Computed values

| crystal | theory | result |
|---|---|---|
| CH3CH2CH2C adsorbed on Ir(211) | rev-vdW-DF2 | smallest bond length between C of the adsorbate and Ir of the surface 2.02 Å; maximum C-C bond length within the adsorbate 1.54 Å |
| cyclo[CCCHCHCHCHCHCH] on Si-terminated IrSi(011) (axes b < a < c) | rev-vdW-DF2 | smallest bond length between C of the adsorbate and Ir of the surface 2.02 Å; smallest bond length between C of the adsorbate and Si of the surface 1.94 Å; maximum C-C bond length within the adsorbate 1.56 Å |